First-principles data

| Compound | Space group | Case | Method | Remark | Result |
|---|---|---|---|---|---|
| CF2 adsorbed on the amorphous InGaZnO4 surface carrying 6.9 OH per square nanometre | - | coverage 0.86 per nm², intact | r2SCAN+rVV10 | one small patch, and a learned potential made the glass; the surface is metastable, as it has a lower form; a bond of the surface opens | closest bonding distance of adsorbate C to surface Ga 2.01 Å; closest bonding distance of adsorbate C to surface O 1.38 Å; closest H···F hydrogen-bonding contact, surface O-H as donor 2.00 Å; largest change in C–F bond distance upon adsorption 0.090 Å |
| the reaction CNH2* → NH2* + C* on Al-terminated θ-CuAl2(001) | - | - | rev-vdW-DF2 | - | C–N distance in the transition state, breaking bond 2.22 Å; rigid-slab imaginary frequency at the first-order saddle point, given as a positive number 256 cm⁻¹; transition-state net Bader charge of the adsorbate -2.50 e; zero-point energy correction to the forward activation energy -0.10 eV |
| SiO2/Si(001) (model 3) | - | O atom (bonded to 2 Si at 1.62 to 1.64 Å with an angle of 131°; 3.9 Å from the defect's centre; 1.7 Å into the Si from the interface) at a regular Si-Si bond with added H (charge 0; spin moment 1 μB; 0.5 Å into the Si from the interface) in a stack | r2SCAN ΔSCF on HSE06 geometries | atoms' shifts narrowly missed their lab check; one small model of the interface; the mean of any spin-split line; the passivant doesn't stay bonded at the defect; the named bond stays whole, and another breaks | defect-induced shift in the O 1s binding energy of the same atom 0.02 eV |
| the reaction HN(CH3)2* → N(CH3)2* + H* on Si-terminated Mo5Si3(110) | - | - | r2SCAN+rVV10//rev-vdW-DF2 | the same calculation in rev-vdW-DF2 missed its lab check | reaction barrier measured from the adsorbed reactant 0.86 eV; TS energy vs. gas-phase reactant -0.32 eV |
| gaseous CH2SiMe3⁺ | - | rearranged, cation of: trimethylsilylmethyl radical | ωB97M-V//ωB97X-D3(BJ) | - | 2S+1 (ground state) 1 |
| hydrogenated amorphous silicon carbonitride (a-SiCN:H, 21 at.% H, Si46N32C26H28 cell) | - | one Xe atom, at one cell's bottleneck, in a ring of 10 Si, 5 C and 5 N atoms, centred 1.66 Å from the nearest atom of the undisturbed glass, closest contact Xe to H 2.37 Å, at the transition state | r2SCAN+rVV10 | the glass is a bond-switching model; counted from a lower form of the glass | highest harmonic normal-mode frequency of the gas species with the glass network fixed 180 cm⁻¹; 2nd highest harmonic frequency of the guest (host atoms fixed) 140 cm⁻¹ |
| hydroxylated (-111) face of monoclinic-phase HfO2 bearing 2.3 terminal and 2.3 bridging OH groups per square nanometer | - | As atom (bonded to 3 H, and to Hf of the surface) of intact adsorbed AsH3, coverage 0.76 per nm² | HSE06 ΔSCF on r2SCAN+rVV10 geometries | its lab check passed, but had no case like this; its calibration, in a metal, may not carry over | binding energy E_b of the arsenic 3d5/2 level with respect to the vacuum level of the surface without adsorbates (calibrated to one measured line) 48.20 eV |
| gaseous HfOBr2 | - | name: dibromooxohafnium | r2SCAN-D4//ωB97X-D3(BJ) | not checked against measurements | IE_v 10.19 eV; IP_ad 9.93 eV; vertical EA 2.23 eV; adiabatic EA 2.29 eV; negative-ion vertical detachment energy 2.43 eV |
| gaseous AlH2(NH3) | - | name: amminedihydridoaluminium | ωB97M-V without VV10//ωB97X-D3(BJ) | - | total dipole moment 5.28 D |
| S-adatom defect on free-standing monolayer GeS in the puckered phase | - | - | rev-vdW-DF2 | not checked against measurements | E_form of the neutral defect relative to bulk α-S 0.33 eV; energy of formation when neutral, germanium-rich environment 0.79 eV; energy of formation when neutral, sulfur-rich environment 0.33 eV |
| Mo((CH3)3CN)2(N(CH3)2)2 adsorbed on Si-terminated hexagonal MoSi2(10-11) | - | - | optB88-vdW//rev-vdW-DF2 | the same calculation in rev-vdW-DF2 missed its lab check; some starts fell apart, so it may be short-lived | chemisorption or physisorption energy (negative if bound) -2.41 eV; E_form using solid Mo and CH4, NH3 and H2 gases as references 7.72 eV |
| Si(100)-(2×1) passivated with one H per dimer atom (two per dimer) | - | etch step (*Si)SiF3 + HF(g) + H2O(g) → *SiH + H2O(g) + SiF4(g) (HF breaking the last Si-Si back bond, with H2O as the proton's relay; once the site has reacted with 2 HF), 1.18 nm² cell | r2SCAN+rVV10 | not checked against measurements | coadsorption energy of the two molecules before reaction (negative = bound) -0.85 eV; overall reaction energy, separated reactants to separated products -1.50 eV; reaction energy to the adsorbed products, referenced to the separated reactants, excluding desorption -2.06 eV; energy required to desorb both product molecules into the gas phase 0.56 eV |
| clean Si(001)-2×1, calculated in a cell of four dimers | - | neutral C atom on Si's site, 1.18 nm² cell | HSE06-D3(BJ)//r2SCAN+rVV10 | its k-points omit Γ, so the gap may be too wide | calculated gap of the thin slab with its surface states (with C in the top atomic layer) 0.81 eV; highest occupied level of the slab (with C in the top atomic layer, relative to vacuum) -5.34 eV; lowest unoccupied level of the slab (with C in the top atomic layer, relative to vacuum) -4.54 eV; calculated gap of the thin slab with its surface states (with C in the third atomic layer (between the dimer rows)) 0.66 eV; highest occupied level of the slab (with C in the third atomic layer (between the dimer rows), relative to vacuum) -5.40 eV; lowest unoccupied level of the slab (with C in the third atomic layer (between the dimer rows), relative to vacuum) -4.74 eV |
| Cu-Al compound Cu3Al | #59 | Cl substitutional on Cu (ClCu), the 4e Cu site, with the a axis shorter than b | RPBE | not checked against measurements | formation energy relative to the most stable Cl site in the extreme Cu-rich limit, where a native defect has zero formation energy 0.43 eV; formation energy relative to the most stable Cl site in the extreme Al-rich limit, where a native defect has zero formation energy 0.01 eV; relative formation energy of Cl (most stable site = 0) at chemical potentials midway between the two limits 0.11 eV |
| an extra Ga atom in amorphous Al2O3 | - | charge 0, mean over cells' lowest sites | HSE06 on r2SCAN geometries | not checked against measurements; a learned potential made the glass; charge or spin leaves the guest in some cells; an electronic state is unsure | solution energy relative to an isolated Ga atom 0.05 eV |
| aqueous ligand substitution [SbF5(OH)]⁻ + HF → [SbF6]⁻ + H2O | - | - | PBE0-D3(BJ)/SMD//B3LYP-D4 with 12 explicit outer waters | not checked against measurements, and ωB97M-V/SMD's mean absolute error on binding constants is 1.8 log units | decimal logarithm of the equilibrium constant K at 25 °C -3.2 |
| BH2OC(CH3)(CHC(CH3)(O))* on Rh(211) | - | - | rev-vdW-DF2 | some starts fell apart, so it may be short-lived | change in zero-point vibrational energy (ZPVE) upon adsorption -0.21 eV; q_ads (Bader) -0.44 e; Δφ on adsorption at 1.07 nm² per adsorbate -0.44 eV; maximum harmonic vibrational wavenumber of the adsorbate 3023 cm⁻¹ |
| TaN(111)/Al(111) contact (N-terminated rock-salt TaN, fcc Al) | - | listed from the bottom up, matched at 13:16 surface cells, strained by up to 0.4%, each crystal's close-packed rows turned from the last one's by 14° | r2SCAN + Landauer transport | this method missed its lab check on sharp joins of pure metals; an idealized interface | RA product 3.60 fΩ m²; avg. electron reflectance as seen from the bottom TaN side 86.0 %; R̄ (incident from top Al) 83.4 %; areal Landauer conductance 0.2350 ×10¹⁵ S/m² |
| breaking of the Si–C bond in Si(OH)3-CH2CH2SiH3 (model cluster for SiC or SiCO) by aqueous HF | - | 3 further explicit waters, etchant at 1 mol/L, associative path | ωB97M-V/SMD//B3LYP-D4 | this method missed its lab check | electronic complexation energy (reactant complex minus separated reactants) -31.1 kJ/mol; TS1 electronic energy relative to infinitely separated reactants (Si-F bond forming, H transferring) 7.5 kJ/mol; electronic energy ΔE of the addition intermediate referenced to the free reactants -3.5 kJ/mol; TS2 electronic energy referenced to the free reactants (Si-C bond-breaking step involving 2 H transfers) 104.5 kJ/mol; E_elec(PC) rel. to isolated reactants -151.7 kJ/mol |
| gas-phase reaction Hf(OiPr)4 → Hf(OH)(OiPr)3 + propene | - | - | ωB97M(2)//PBE0-D3(BJ) | not checked against measurements | ΔH_rxn at 298 K 71.7 kJ/mol |
| YAG (Y3Al5O12) | Ia-3d | In on Y's site, with the pure elements as reservoirs | rev-vdW-DF2 with HSE06 band edges | not checked against measurements | defect formation energy at mid-gap 5.83 eV; stable charge state q at midgap E_F 0.00 e |
| zinc blende AsGa | - | Bi substitutional on Ga (BiGa), neutral | r²SCAN | - | isotropic on-site force constant of Bi 9.5 eV/Å² |
| initially bare bixbyite In2O3(111), after replacing 0.6 O per nm² by S | - | reaction O(surface) + H2S(g) → S(surface) + H2O(g), 1.78 nm² cell | RPA@PBEsol//r2SCAN+rVV10 | not checked against measurements | average reaction energy from zero to this coverage -1.34 eV |
| amorphous Al2O3 surface bearing 7.2 OH groups per nm² | - | reaction MoCl5 → MoCl4* + Cl* at a full inhibitor layer of hexanethiol (bound by HexSH + OH* → C6H13S* + H2O; 4.5 per nm²), 1.11 nm² cell, gas at 10 Pa | transition-state theory on HSE06-D3(BJ)//r2SCAN+rVV10 | not checked against measurements; a higher saddle may lie on the way; a surface atom is drawn up, over an unknown barrier; an unconfirmed saddle; its electronic state is in doubt; one patch of a glass that a learned potential made; the product can fall back, so it assumes a further step that takes 1 s; the slab has a lower form; with estimated vibrations | base-10 logarithm of the per-site net rate in s⁻¹ at 250 °C, assuming no competing reactions -20.0; base-10 logarithm of the per-site net rate in s⁻¹ at 400 °C, assuming no competing reactions -18.7; base-10 logarithm of the per-site net rate in s⁻¹ at 550 °C, assuming no competing reactions -17.8 |
| polar Pca2₁ phase of Hf0.5Zr0.5O2 with 6.25 cat.% La and compensating vacancies on 1.56% of O sites | - | stress-free, one quasi-random Hf15Zr15La2O63 cell, uniform polarization reversal through the tetragonal structure | DFT-LDA | not checked against measurements; the tetragonal structure is distorted | ferroelectric switching barrier 50.6 meV per formula unit; total energy change on polarization reversal with the dopant configuration frozen 39.7 meV per formula unit; ferroelectric polarization P_s along c, half of the total reversal 2P_s 49.2 μC/cm2 |
| formation of Mo(NH)I* and I* from Mo(NH)I2* on the Mo/N-terminated β-Mo2N(001) slab | - | - | harmonic transition-state theory on RPBE//rev-vdW-DF2 | the program warned about an electronic state | log₁₀ of the forward rate constant k_f (s⁻¹) at 200 °C 11.6; log₁₀ of the forward rate constant k_f (s⁻¹) at 300 °C 11.8; log₁₀ of the forward rate constant k_f (s⁻¹) at 400 °C 11.8; log10(k_rev/s⁻¹) at 300 °C, per site at unit coverages 7.0 |
| AlAs | F-43m | twin lamella three spacings thick on (111), both faces together, repeated every 59 Å | TASK on r2SCAN geometries | not checked against measurements; a shift away from the gap comes only from the repetition | calculated bandgap narrowing -0.016 eV; valence band edge shift with respect to the perfect crystal 0.018 eV; conduction band minimum relative to that of the pristine bulk 0.034 eV |
| Al(C2H5)2(EtCp) adsorbed on Al/Ir-terminated IrAl(110) | - | - | rev-vdW-DF2 | - | shortest interfacial Al–Ir bond, adsorbate Al to surface Ir 2.48 Å; nearest-neighbor distance from adsorbate Al to surface Al 2.59 Å; shortest interfacial C–Ir bond, adsorbate C to surface Ir 2.20 Å; shortest interfacial C–Al bond, adsorbate C to surface Al 2.30 Å; maximum Al-C bond length within the adsorbate 2.41 Å; longest carbon-carbon bond length in the adsorbate 1.54 Å |
| isolated Cu adatom on a 1T-PtSe2 monolayer | - | - | transition-state theory on r2SCAN+rVV10 | this method missed its lab check on barriers; may depend on the cell and k-mesh | surface-diffusion hop rate per path, lowest-barrier direction, 25 °C 1.1e+09 s⁻¹; surface-diffusion hop rate per path, lowest-barrier direction, 100 °C 4.8e+09 s⁻¹; surface-diffusion hop rate per path, lowest-barrier direction, 250 °C 2.7e+10 s⁻¹; surface-diffusion hop rate per path, lowest-barrier direction, 400 °C 6.9e+10 s⁻¹ |
| a-InGaZnO (In:Ga:Zn = 1:3:2) | - | In atom (bonded to 6 O; 3.13 Å from the defect) at interstitial H (charge +1; as a hydroxyl; nearest metals Ga at 2.4 Å, Zn at 2.6 Å, In at 2.6 Å, Ga at 2.7 Å and Zn at 2.9 Å) | HSE06 on r2SCAN geometries | such values missed their lab check, which had only other elements; a learned potential made the glass | nuclear quadrupole interaction constant C_Q(¹¹⁵In) -141 MHz |
| the transition state of the gas-phase reaction Hf(CH3O)3Cp + SiH3OH → Hf(OSiH3)(CH3O)3 + CpH | - | singlet path; second reactant: a molecular model of a lone silanol, in its smallest model; surface modeled: silica | ωB97X-D3(BJ) | - | r(Hf–C) for the bond being broken 2.61 Å; Hf-C Mayer bond order (breaking bond) 0.55; r(H–O) for the bond being broken 1.28 Å; H-O Mayer bond order (breaking bond) 0.34; forming Hf–O bond length 2.12 Å; Mayer bond order of the forming Hf-O bond 0.57 |
| wurtzite AlN | #186 | P substitutional on Al (PAl) | HSE | - | highest stable defect charge state 2 e |